Calculated properties

| compound | space group | system | theory | E_surf [J/m²] |
|---|---|---|---|---|
| ZrRu3C | Pm-3m | (111) surface | r2SCAN meta-GGA | 2.7 |